First-principles data

Q: What does MACE-MPA-0 (machine-learned potential) give for In3Al5Pt6Si in R3?
A: The S-wave velocity of the polycrystalline material is 2.065 km/s and the Debye temperature from elastic constants is 266.5 K.

Task: estimate the DFT (PBEsol) result for As substituting for Ge in Hf3Ta2Ge3 in P63/mcm (1 in 12).
Answer: DOS within ~0.4 eV of EF 0.576 states/eV per atom

Q: What does DFT (PBEsol) give for Sb-site Bi (Bi_Sb) in Hf2Sb in I4/mmm (1/16 substitution)?
A: The substitution energy is 0.81 eV.

Q: What does HSE06 hybrid DFT give for the GaCoZr4 (110) surface in P4/mcc (9.2-Å-thick slab) (remark: doubtful: it includes the strain energy of another functional's geometry)?
A: The surface energy per unit area is 1.70 J/m2.

Task: estimate the rVV10 result for Nb2FeTeS5 in Cm.
Answer: average volume per atom 21.0 A^3/atom

Task: estimate the r2SCAN+D3(BJ)-ATM result for Pd3Sr2 in Cmce.
Answer: average volume per atom 23.1 A^3/atom

Task: estimate the DFT (PBEsol) result for InLaSr in P63/mmc.
Answer: Hill shear modulus 24.59 GPa, aggregate Young's modulus Y (VRH) 60.22 GPa, elastic stiffness constant C11 75.06 GPa, elastic stiffness constant C12 30.42 GPa, elastic stiffness constant C13 12.96 GPa and elastic stiffness constant C33 68.31 GPa

Q: What does DFT (PBEsol) give for the (11-20) surface of CoCu6Al in R-3m (6.0 Å film)?
A: The DOS within ~0.2 eV of EF is 0.687 states/eV per atom, the DOS spin polarization near EF is -44.07 % and the highest spin magnetic moment among all atomic sites is 1.631 μ_B.

Task: estimate the rev-vdW-DF2 result for Si substituting for Ge (8-fold site) in Sr5Ge3 in I4/mcm (1 in 12).
Answer: DOS within ~0.4 eV of EF 0.543 states/eV per atom

Q: What does HSE06 hybrid DFT give for F-site Cl (Cl_F) (7-fold site) in Ag6SrF8 in R-3 (1/24 substitution)?
A: The computed maximum bandgap in the neighbourhood of the Fermi energy is 2.380 eV and the computed highest occupied to lowest unoccupied eigenvalue gap is 2.380 eV.

Q: What does rev-vdW-DF2 give for ZrHf2S4Te2 in C2/m?
A: The DOS within ~0.2 eV of EF is 0.106 states/eV per atom.

Task: estimate the DFT (PBEsol) result for F-site H (H_F) (next to 2 Ni and 1 Zn) in ZnNi2SrF8 in Cmmm (1/32 substitution).
Answer: substitution energy 3.71 eV

Task: estimate the HSE06 hybrid DFT result for La-site Ca (Ca_La) in AlY2LaO6 in Pmn21 (1/4 substitution).
Answer: computed maximum bandgap in the neighbourhood of the Fermi energy 3.436 eV, computed highest occupied to lowest unoccupied eigenvalue gap 1.522 eV, total magnetization of the cell 1 μ_B and highest spin magnetic moment among all atomic sites 0.376 μ_B

Q: What does HSE06 hybrid DFT give for the Ca2PF (010) surface in Pmmn (8.5-Å-thick slab)?
A: The E_vac − E_CBM is 1.60 eV.

Task: estimate the mBEEF result for a neutral N interstitial (N_i) in Ti4C3O in R-3m (32-site supercell, all Δμ = 0 relative to the elemental phases) (remark: doubtful: it includes the strain energy of another functional's geometry).
Answer: formation enthalpy 1.61 eV

Task: estimate the EAM (force field) result for CuCo5Ni5 in Cm.
Answer: S-wave velocity of the polycrystalline material 2.879 km/s and Debye temperature from elastic constants 430.2 K